DFT results

DFT (PBEsol) predicts that fluorite-type cobalt disilicide(111) surface (space group Fm-3m) (6.1 Å film) has a WF of 5.16 eV. Experiment gives CoSi2 (Fm-3m) a work function of 4.4 eV.
DFT (PBEsol) predicts that Cu substituting for Cd (site 3 of 3) in Cd3ZnSeTe3 (space group R3m) (1 in 12) (remark: doubtful: it includes the strain energy of another functional's geometry) has a substitutional energy of 1.22 eV.
DFT (PBEsol) predicts that Se incorporated on the P sublattice (Se_P) in As2In3P (space group Pmm2) (1 in 4) (remark: doubtful) has a substitutional energy of -0.14 eV.
HSE06@PBE gives neutral interstitial O (O_i) in ordered MgSn0.5Si0.5O3 (space group R3) (40-atom cell) a calculated maximum bandgap in the neighbourhood of the Fermi energy of 4.846 eV and a calculated ε(lowest unoccupied) − ε(highest occupied) of 4.846 eV.
DFT (PBE) predicts that a neutral Li monovacancy (V_Li) (site 5 of 6) in GeLi6MoO8 (space group P2) (32-atom cell) has an average outward displacement of the defect's nearest neighbors of 0.045 Å and a maximum host-atom displacement Δr_max of 0.325 Å.
PBE+D3(BJ) gives a sheet of PbZnSeTe (space group R3m) (1 layer) (remark: doubtful) an ionization potential of 5.55 eV.
DFT (PBE) gives trigonal trimagnesium dibismuthide(11-20) surface (4.7 Å film) an ionization potential of 4.34 eV.
DFT (PBEsol) gives neutral antisite Ca on the La sublattice (Ca_La) in Ca3La3Pb2 (space group R-3m) (32-atom cell) an electronic DOS in a window of about ±0.4 eV centered on the Fermi energy of 0.848 states/eV per atom.
PBE0@PBE gives ordered Cd0.5Zn0.5S(11-20) surface (space group P3m1) (7.9 Å film) a calculated lowest direct bandgap of 3.948 eV.
MACE-MPA-0 (machine-learned potential) predicts that Pt on a lattice site (Pt_Ag) in metallic silver (space group Fm-3m) (1 in 27) has a substitutional energy of -0.04 eV.
r2SCAN meta-GGA predicts that ordered In0.25Al0.25Ga0.5P0.25As0.75 (space group Pm) has a maximum zone-centre phonon frequency ω_max of the modelled cell of 405.4 cm⁻¹ and a mixing energy relative to InGa3PAs3 and InAl3PAs3 in the Pm structure of -3.209 meV/atom.
DFT-LDA predicts that Ag substituting for Hg in MgPtHgSi (space group P63mc) (1 in 8) has an electronic DOS in a window of about ±0.4 eV centered on the Fermi energy of 0.311 states/eV per atom.